DFT results

With HSE06 hybrid DFT, we obtain for C on Se's site in free-standing monolayer 1T-PtSe2 (remark: such values missed their lab check) a (+1/0) level relative to the valence band maximum of -0.16 eV, a (+1/0) level's depth below the conduction band minimum of 2.14 eV and a (+1/0) transition level referenced to vacuum of -6.30 eV.
With HSE06 hybrid DFT, we obtain for Fe on B's site in h-BN (P63/mmc) (remark: less sure for a partly filled d or f shell; a charge may not be stable; the host's gap may be too narrow; this method missed its lab check) a (−1/−2) level relative to the valence band maximum of 5.24 eV and a (−1/−2) level's depth below the conduction band minimum of 0.27 eV.
Calculations on an interstitial Ga atom in organosilicate glass (SiCOH) with 25% CH2 bridges (mean over cells' lowest sites) with r2SCAN meta-GGA (remark: not checked against measurements; the glass is a bond-switching model) yield a (+1/0) level relative to the valence band maximum of 3.61 eV.
Calculations on Au on Ti's site in anatase TiO2 (I41/amd) with r²SCAN with HSE06 band edges (remark: spin-orbit coupling matters here, and is left out; less sure for a partly filled d or f shell; the host's gap is unsure) yield a (−1/−3) level relative to the valence band maximum of 2.59 eV and a (−1/−3) level's depth below the conduction band minimum of 1.04 eV.
With PBEsol on r²SCAN geometries, we obtain for interstitial Sn in organosilicate glass (SiCOH) with a CH3/Si ratio of 2/3 (mean over cells' lowest sites) (remark: not checked against measurements; the glass is a bond-switching model) a (+2/+1) level relative to the valence band maximum of 1.87 eV and a (+1/0) level relative to the valence band maximum of 2.51 eV.
With HSE06 hybrid DFT, we obtain for a Se atom occupying an O lattice site in beta-Ga2O3 (C2/m) (in its lowest form at each charge) (remark: not checked against measurements) a (+2/0) level relative to the valence band maximum of 1.70 eV, a pressure dependence of the (+2/0) level above EV, d(ET − EV)/dP of 5 meV/GPa and a pressure derivative of the (+2/0) level depth below the conduction-band minimum of 41 meV/GPa.
With r2SCAN meta-GGA, we obtain for a Si vacancy defect in 4H-SiC (on the quasi-cubic site of Si, net spin 3 μB at charge -1 and 2 μB at charge -2, in a metastable form at charge -1) (remark: this method missed its lab check) a (−1/−2) level relative to the valence band maximum of 2.00 eV and a (−1/−2) level's depth below the conduction band minimum of 0.60 eV.
Calculations on an O vacancy defect in InGaZnO4 (P2/m) (with its cations ordered, on the O site with 3 In + 1 Zn neighbours at a mean 2.12 Å, net spin 1 μB at charge +1 and 0 μB at charge 0, in a metastable form at charge 0) with HSE06 hybrid DFT (remark: one charge is never the lowest (negative U)) yield a (+1/0) level relative to the valence band maximum of 2.43 eV and a (+1/0) level's depth below the conduction band minimum of 0.59 eV.
Calculations on a substitutional Cd dopant in c-Si (in its lowest form at each charge) with HSE06 hybrid DFT (remark: the spin is unsure) yield a (+1/0) level relative to the valence band maximum of 0.20 eV, a pressure dependence of the (+1/0) level above EV, d(ET − EV)/dP of -6 meV/GPa and a pressure derivative of the (+1/0) level depth below the conduction-band minimum of -12 meV/GPa.
Calculations on interstitial Y in amorphous Si3N4 (mean over cells' lowest sites) with r²SCAN+rVV10 on r²SCAN geometries (remark: not checked against measurements; a learned potential made the glass; the guest binds to a flaw of the glass in some cells; an electronic state is unsure; charge or spin leaves the guest in some cells) yield a (+1/0) level relative to the valence band maximum of 2.27 eV.
With r²SCAN with HSE06 band edges, we obtain for an interstitial Ru atom in CuAu-ordered Ga0.5Al0.5As (an ordered alloy) (remark: a lower state may be missing; less sure for a partly filled d or f shell; a charge may not be stable) a (0/−2) level relative to the valence band maximum of 1.85 eV and a (0/−2) level's depth below the conduction band minimum of 0.00 eV.
With r²SCAN with HSE06 band edges + a polaron self-interaction correction, we obtain for an interstitial Al atom in monoclinic ZrO2 (P2_1/c) (remark: a lower state may be missing; a charge may not be stable; the host's gap may be too narrow) a (+3/+2) level relative to the valence band maximum of 4.19 eV and a (+3/+2) level's depth below the conduction band minimum of 1.02 eV.
Calculations on an interstitial Cu atom in C-type Y2O3 with r²SCAN with HSE06 band edges (remark: a lower state may be missing; the guest may have taken a host atom's site; less sure for a partly filled d or f shell; the carriers may be the host's own; the host's gap may be too narrow) yield a (+1/−1) level relative to the valence band maximum of 4.53 eV and a (+1/−1) level's depth below the conduction band minimum of 1.13 eV.
Calculations on a Hf atom occupying an Al lattice site in ordered Sc0.125Al0.875N (Cm) (an ordered alloy, on the 2a site with 4 N neighbours at a mean 1.91 Å) with DD-RSH-CAM (remark: spin-orbit coupling matters here, and is left out; less sure for a partly filled d or f shell; a lower state may be missing; this method missed its lab check) yield a (+1/0) level relative to the valence band maximum of 5.29 eV, a (+1/0) level's depth below the conduction band minimum of 0.72 eV, a (0/−1) level relative to the valence band maximum of 5.54 eV and a (0/−1) level's depth below the conduction band minimum of 0.47 eV.
Calculations on Cl on S's site beside Cl on S's site in the same plane in free-standing monolayer 2H-WS2 with HSE06 hybrid DFT (remark: a charge is only barely stable; such values missed their lab check) yield a (0/−1) level relative to the valence band maximum of 2.28 eV, a (0/−1) level's depth below the conduction band minimum of 0.08 eV and a (0/-1) transition level referenced to vacuum of -3.83 eV.
With HSE06 hybrid DFT, we obtain for W-site Hf paired with a neighbouring Se vacancy in free-standing ML 2H-WSe2 (remark: such values missed their lab check) a (−1/−2) level relative to the valence band maximum of 1.57 eV, a (−1/−2) level's depth below the conduction band minimum of 0.50 eV and a (-1/-2) transition level referenced to vacuum of -3.90 eV.
Calculations on a Ti atom occupying an In lattice site in w-InN with r²SCAN with HSE06 band edges + a hydrogenic model with r²SCAN's band mass (remark: an unsure finite-size correction; less sure for a partly filled d or f shell; this method missed its lab check) yield a (+1/0) level relative to the valence band maximum of 0.67 eV and a (+1/0) level's depth below the conduction band minimum of 0.01 eV.
With r²SCAN with HSE06 band edges, we obtain for a W atom occupying an Al lattice site in α-AlF3 (remark: spin-orbit coupling matters here, and is left out; less sure for a partly filled d or f shell; an unsure finite-size correction; the host's gap may be too narrow) a (+2/+1) level relative to the valence band maximum of 3.30 eV and a (+2/+1) level's depth below the conduction band minimum of 7.21 eV.
Calculations on a Ga atom occupying a P lattice site in ZB InP (net spin 3 μB at charge +1 and 2 μB at charge 0) with HSE06 hybrid DFT (remark: the same atoms are lower as another defect; the spin is unsure) yield a (+1/0) level relative to the valence band maximum of 0.48 eV and a (+1/0) level's depth below the conduction band minimum of 0.87 eV.
Calculations on Gd on Sn's site in alpha-SnO (P4/nmm) with HSE06 + a hydrogenic model with r²SCAN's band mass (remark: an unsure finite-size correction; this method missed its lab check; 4f levels left out) yield a (+1/0) level relative to the valence band maximum of 0.33 eV and a (+1/0) level's depth below the conduction band minimum of 0.01 eV.
With r²SCAN with HSE06 band edges, we obtain for a Ru atom occupying a W lattice site in WO3 (P2_1/c) (remark: less sure for a partly filled d or f shell; a lower state may be missing; the host's gap is unsure) a (−2/−4) level relative to the valence band maximum of 2.77 eV and a (−2/−4) level's depth below the conduction band minimum of 0.33 eV.
With rev-vdW-DF2, we obtain for B at the P site of monolayer black phosphorus (free-standing) (remark: such values missed their lab check) a (0/−1) level relative to the valence band maximum of 1.11 eV, a (0/−1) level's depth below the conduction band minimum of -0.33 eV and a (0/-1) transition level referenced to vacuum of -4.05 eV.
With DD-r²SCAN, we obtain for Os on Al's site in alpha-Al2O3 (R-3c) (net spin 2 μB at charge +3 and 3 μB at charge +2) a (+3/+2) level relative to the valence band maximum of 0.72 eV and a (+3/+2) level's depth below the conduction band minimum of 9.43 eV.
With r2SCAN meta-GGA, we obtain for an Au atom occupying a Ga lattice site in hexagonal GaN (in its lowest form at each charge) (remark: not checked against measurements) a (0/−1) level relative to the valence band maximum of 1.19 eV, a pressure dependence of the (0/-1) level above EV, d(ET − EV)/dP of 5 meV/GPa and a pressure derivative of the (0/-1) level depth below the conduction-band minimum of 31 meV/GPa.